(001) Bi2OCl2F2 surface (P2_1/m); r2SCAN+rVV10; VBM depth below vacuum 7.9 eV
(010) GeNCl surface (Pca2_1); r2SCAN+D4; VBM depth below vacuum 7.8 eV